DFT results

Calculations on Pd on Zn's site in zinc-blende ZnS (F-43m) with DFT (r2SCAN) yield a minimum Pd–S interatomic distance in charge state -2 of 2.32 Å and a displacement of Pd from the lattice site in charge state -2 of 0.72 Å.

With hybrid DFT (HSE06), we obtain for substitutional palladium on the molybdenum site (Pd_Mo) in 3R-MoS2 a minimum Pd–S interatomic distance in charge state 0 of 2.31 Å, a displacement of Pd from the lattice site in charge state 0 of 0.53 Å, a minimum Pd–S interatomic distance in charge state -1 of 2.31 Å, a displacement of Pd from the lattice site in charge state -1 of 0.60 Å, a minimum Pd–S interatomic distance in charge state -2 of 2.30 Å and a displacement of Pd from the lattice site in charge state -2 of 0.61 Å.

Calculations on interstitial palladium (Pd_i) in galena (PbS) (Fm-3m) with DD-RSH-CAM yield a minimum Pd–S interatomic distance in charge state 0 of 2.31 Å.